r2SCAN+rVV10 predicts that an unsupported (001) nanosheet comprising 6 cationic layers of antipolar Pbca-Hf0.5Zr0.5O2 (indexed using lattice parameters 10.0, 5.2 and 5.1 Å, Hf planes alternating with Zr planes, 2 O-to-NH exchange(s) per 53 Å² on each of the two surfaces) (remark: not checked against measurements; the bare film is only metastable; sensitive to the arrangement of H) has a change in ionisation energy from the bare film (from the bulk band edge, mean of both faces) of -0.20 eV.